DFT results

Formula & Space group & Case & Method & Surface energy [J/m²] \\
\hline
Ni3Sn & Pmmn & (100) surface, 8.5 Å film & DFT (PBE) & 1.38 \\
InGaN$_{2}$ (11$\bar{2}$0) surface & R3m & thickness t = 10.2 Å & MACE-MPA-0+D3(BJ) (machine-learned potential) & 1.51 \\
thortveitite-type Mg2As2O7 & C2/m & (110) surface, 10.2 Å film & DFT (PBEsol) & 0.55 \\
In2GaPAs2 & Cm & (010) surface, 4.2 Å film & DFT (PBEsol) & 0.51 \\